Calculated properties

Zr2Co2In (P4/mbm) by revTPSS -> theoretical density 8.36 g/cm3, Fermi-level density of states 0.89 per eV per atom
InCu$_4$Ca (F$\bar{4}$3m) by r²SCAN -> theoretical density 7.33 g/cm3, decomposition energy ΔE$_d$ (compound minus competing phases) 20 meV atom⁻¹, E$_{coh}$ 3.53 eV per atom, Fermi-level density of states 0.45 per eV per atom
Y$_2$BaO$_4$ (Pnma) by PBE0 (remark: without LO-TO splitting) -> highest-frequency Γ mode without LO–TO splitting 580 cm⁻¹
AgMg$_2$Sc$_2$ (I4/mmm) by phonons alone in PBEsol, at 300 K -> electronic mean free path ℓ at room temperature 4.7 nm
Zr$_3$O (Cmmm) by Meep, on r2SCAN -> contrast for dense lines and spaces on the mask 93.5 %, best focus (BF) difference between two pitches on the photomask 10.4 nm
Tl$_3$SiTe$_3$ (P$\bar{1}$) by r²SCAN -> bulk modulus K 15 GPa
Mg3NiO4 (Pm-3m), temperature: 300, grain: 20 by Boltzmann equation in PBEsol -> PBEsol-BTE average phonon linewidth normalized by frequency at room temperature 0.80 %, ratio of off-diagonal to total phonon thermal conductivity at room temperature in a PBEsol BTE calculation 1.45 %
BaLuCuFeO5 (P4mm) by r²SCAN -> maximum local magnetic moment 3.57 Bohr magnetons, μ_0M_s 0.00 T, FM stabilisation energy against the most favourable competing order -156 meV per magnetic atom
V$_2$CuO$_6$ (P$\bar{1}$), gap: G0W0, wavelength: 193, period: 100, width: 30, height: 150 by r2SCAN+U with the gap of VASP's G₀W₀@r2SCAN, with independent particles -> film refractive index at 193 nm 2.14, Im(ñ) of the film at 193 nm 1.67
Ni$_4$ScAs$_2$ (P4$_2$/mnm) by r²SCAN -> theoretical density 7.76 g/cm3, decomposition energy ΔE$_d$ (compound minus competing phases) -20 meV atom⁻¹, E$_{coh}$ 4.65 eV per atom, Fermi-level density of states 0.62 per eV per atom
HgGeSe(110) (P2$_1$/m) by r2SCAN+rVV10 -> work function φ 4.08 eV
Y$_3$P$_2$Te (P$\bar{3}$m1) by r²SCAN -> mean atomic volume 24.9 Å3/atom
In$_4$NiCa (Cmcm) by r²SCAN -> current spin polarization (I$_{maj}$ − I$_{min}$)/(I$_{maj}$ + I$_{min}$) 0.00 %, lowest intraband plasma frequency over all polarization directions 4.05 eV, maximum plasma frequency over all directions 5.93 eV, ρ × λ 16.5 10⁻¹⁶ Ω m², resistivity × electron MFP, best axis 12.5 10⁻¹⁶ Ω m², resistivity times electron mean free path along the axis where the product is largest 22.8 10⁻¹⁶ Ω m²
Zr$_3$HfN$_4$ (R$\bar{3}$m) by r²SCAN -> shear modulus of elasticity 160 GPa, modulus of elasticity in tension 401 GPa
Ba$_3$SbBO$_3$(0001) (P6$_3$/mmc) by r2SCAN+rVV10 (remark: may be polar) -> γ$_{surf}$ 0.79 J m-2
AuSbF$_6$ (P$\bar{1}$) by HSE -> theoretical smallest valence-to-conduction band separation at the same k-point 3.11 eV